DFT results

Crystal & Space group & Case & Theory & Remark & Result \\
\hline
isolated W adatom on Ta(110) with 25% Zr in the top layer & - & - & transition-state theory on r2SCAN+rVV10 & not checked against measurements; the slab's magnetism may be an artefact; the added element's arrangement is assumed; the prefactor is assumed, and may be tenfold off & rate per path of exchange with a surface atom (25 °C) 4.4e-24 s⁻¹; rate per path of exchange with a surface atom (100 °C) 7.1e-17 s⁻¹; rate per path of exchange with a surface atom (250 °C) 1.2e-08 s⁻¹; rate per path of exchange with a surface atom (400 °C) 0.00041 s⁻¹ \\
amorphous In-Ga-Zn oxide (In:Ga:Zn = 1:4:1) & - & Zn atom (bonded to 4 O; 2.74 Å from the defect) at interstitial H (charge -1; as H on metal; nearest metals Ga at 1.6 Å, Zn at 2.7 Å, Ga at 3.1 Å, Ga at 3.2 Å and Zn at 3.3 Å) & r²SCAN & such values missed their lab check; a learned potential made the glass; usually not the lowest form at this charge & quadrupole coupling C_Q of ⁶⁷Zn 21.4 MHz; field-gradient asymmetry η 0.72 \\
La$_2$O$_3$ (0001) (hexagonal, hydroxylated, 10.0 OH/nm²) & - & reaction OH* + phenol → OPh* + H2O (surface group's replacement), 1.20 nm² slab cell & ωB97M-V//r2SCAN+rVV10 & not checked against measurements; the product isn't quite the equation's & reaction energy (from the separated reactants to the separated products) -0.65 eV; reaction energy (from the separated reactants to the adsorbed products, before desorption) -1.21 eV; desorption energy of the gaseous product 0.57 eV \\
alpha-quartz SiO2 & P3221 & Al on Si's site next to S on O's site, charge 0, spin 1/2, about C1 symmetry, nucleus: O with 2 Si at 1.59 to 1.62 Å, 3.02 Å from the atom with the most spin & HSE06 & - & isotropic ¹⁷O hyperfine coupling a -2.80 MHz; axial ¹⁷O hyperfine coupling b (A∥ = a + 2b) -4.76 MHz; quadrupole coupling eQVzz/h of ¹⁷O -5.33 MHz; field-gradient asymmetry η 0.28; net spin on the atom (in its Voronoi cell) 0.027 electrons; net s spin on the atom (in its PAW sphere) 0.001 electrons \\
monoclinic HfO$_2$ & P2$_1$/c, No. 14 & Se replacing O (Se$_{O}$), charge +3, spin 1/2, on the O site with 3 Hf at a mean 2.08 Å, about C1 symmetry, nucleus: O with 4 Hf at 2.11 to 2.27 Å, 2.89 Å from the atom with the most spin & r2SCAN on HSE06 geometries & this charge is never the stable one & quadrupole coupling eQVzz/h of ¹⁷O -0.94 MHz; net spin on the atom (in its Voronoi cell) 0.022 electrons \\
iron-doped wurtzite AlN (8.33% of cation sites) & - & fully relaxed, single Al$_{44}$Fe$_4$N$_{48}$ SQS, single domain & HSE06 & not checked against measurements & elastic constant C11 392 GPa; elastic constant C12 142 GPa; elastic constant C13 114 GPa; elastic constant C33 367 GPa; elastic constant C44 117 GPa \\
loss of chlorine from Al(CH$_3$CH(CH$_2$)CH$_3$)2Cl* to form Al(CH$_3$CH(CH$_2$)CH$_3$)2* and Cl* on aluminum-terminated NiAl(100) & - & - & optB88-vdW//rev-vdW-DF2 & this method puts whole depositions too far uphill & reaction energy (each species adsorbed separately) -0.14 eV \\
amorphous InGaZnO4 of low density (5.24 g/cm³) & - & In atom (neighbours O at 2.05, 2.10, 2.21, 2.24, 2.25 and 2.50 Å; nearest metal Ga at 3.08 Å; 5.94 Å from the defect) at an O vacancy with one H 2.5 Å away (charge 0; as H on metal; the missing O was bonded to 1 In, 1 Ga and 1 Zn; the metals nearest to the vacant site are In at 2.0 Å, Zn at 2.2 Å, In at 2.6 Å, Ga at 3.1 Å and Zn at 3.1 Å) & LAK on r2SCAN geometries & not checked against measurements; a learned potential made the glass; the isotropic part lacks core polarization; this form is never the stable one in HSE06 & isotropic ¹¹⁵In hyperfine coupling 28.0 MHz; principal ¹¹⁵In hyperfine value (smallest in size) 27.3 MHz; principal ¹¹⁵In hyperfine value (middle in size) 27.4 MHz; principal ¹¹⁵In hyperfine value (largest in size) 29.2 MHz \\
zincblende BN & - & Ni replacing B (Ni$_{B}$), charge +1, spin 1, about Cs symmetry, nucleus: N with 4 B at 1.55 to 1.57 Å, 3.97 Å from the atom with the most spin, mean of 2 alike & HSE06 & - & isotropic ¹⁴N hyperfine coupling a 2.20 MHz; axial ¹⁴N hyperfine coupling b (A∥ = a + 2b) 0.69 MHz; quadrupole coupling eQVzz/h of ¹⁴N -0.20 MHz; field-gradient asymmetry η 0.57; net spin on the atom (in its Voronoi cell) 0.019 electrons; net s spin on the atom (in its PAW sphere) 0.002 electrons \\
•N≡Ga3 dangling bond with an added F, near the interface of HfO$_2$ on GaN(0001) & - & depth 1.2 Å in the GaN, N-polar (000$\bar{1}$) face against HfO$_2$, interface 2 & HISS & one site in one model; the site was built around H, so may be tight; a lower structure may be missing; the passivant also bonds to other atoms; not checked against measurements & binding energy (positive if bound) relative to a free F atom (charge 0 before and after) 2.26 eV; binding energy (positive if bound) relative to a free F atom (Fermi level at the VBM of GaN) 2.26 eV \\
gas-phase ligand exchange Ir(EtCp)(CO)2 + AlCl3 → IrCl(CO)2 + Al(EtCp)Cl2 & - & - & transition-state theory with Eckart tunneling on r2SCAN-D4//ωB97X-D3(BJ) & not checked against measurements; in ωB97M-V at 300 °C it's limited by the products' separation, so only an upper bound; the pair may be trapped as a complex & log10 of the rate constant in cm³ molecule⁻¹ s⁻¹ (100 °C, high-pressure limit) -27.4; log10 of the rate constant in cm³ molecule⁻¹ s⁻¹ (200 °C, high-pressure limit) -23.4; log10 of the rate constant in cm³ molecule⁻¹ s⁻¹ (300 °C, high-pressure limit) -20.8; log10 of the rate constant in cm³ molecule⁻¹ s⁻¹ (400 °C, high-pressure limit) -19.4 \\
wurtzite AlN & P63mc & interstitial Al, charge 0, Cs symmetry & PBEsol at r2SCAN's lattice & - & bond length Al-N (the shortest at the defect, 72-site cell, one k-point) 1.854 Å \\
a Si dangling bond (backed by two C and one O) near the interface of SiO2 on 3C-SiC(001) & - & 0.8 Å into the 3C-SiC from interface 1, total charge 0, reaction: Si• + H2O → Si-OH + H & r²SCAN & one path at one site in one model; the bonds that change differ from those named; a higher saddle may be missing; more than one step, with one saddle converged; the products have a lower arrangement; only H's modes are counted; not checked against measurements & zero-point correction to the forward barrier (with hydrogen) -0.240 eV; zero-point correction to the forward barrier (with deuterium) -0.170 eV; zero-point correction to the reverse barrier (with hydrogen) -0.024 eV; zero-point correction to the reverse barrier (with deuterium) -0.017 eV; zero-point correction to the reaction energy (with hydrogen) -0.216 eV; zero-point correction to the reaction energy (with deuterium) -0.153 eV \\
reaction HfHCp(NH)Cl* → HfH(NH)Cl* + (Cp)* on Hf/N-terminated HfN(100) & - & - & r2SCAN+rVV10//rev-vdW-DF2 & this method puts whole depositions too far uphill & reaction energy (each species adsorbed separately) 0.42 eV \\
amorphous indium gallium zinc oxide with an atomic ratio of In:Ga:Zn = 1:3:6 & - & O atom (neighbours Ga at 1.89 Å (which has 4 O), Zn at 2.00 Å (4 O), In at 2.15 Å (5 O), Zn at 2.16 Å (3 O); 2.4 Å from the defect) at an O vacancy (charge 0; the missing O was bonded to 1 Ga and 3 Zn; nearest metals Zn at 1.5 Å, Ga at 2.2 Å, Zn at 2.4 Å, Zn at 2.6 Å and Ga at 3.1 Å) & r2SCAN ΔSCF & not checked against measurements; a learned potential made the glass; it may ionize in a larger cell & core-level O 1s binding-energy shift (relative to its element's mean in the defect-free film) 0.11 eV \\
Ag & Fm$\bar{3}$m, No. 225 & substitutional Ru impurity (Ru$_{Ag}$) & RPBE on r2SCAN geometries & - & magnetic moment of Ru 1.35 μB \\